First-principles data

Formula & Symmetry & Theory & Theoretical Eg^dir [eV] \\
\hline
ordered Ga0.4Al0.6As & #160 & DFT (PBE) & 0.863 \\